Computed values

The recoil ejection of H3O from the surface of amorphous HfO2 with 6.7 OH per nm², then modified (added HCl: 6.7 per nm²) (non-covalently held H3O, kicked as one body along the outward surface normal, O depth 0.41 Å from the topmost atom, 1.19 nm² cell, 0 K) was studied in PBEsol on r2SCAN geometries (remark: not checked against measurements; it's an ion on the surface but leaves neutral, so this includes moving an electron; a learned potential made the glass), where its E_removal (neutral H3O to infinite separation, unrelaxed) equals 6.54 eV.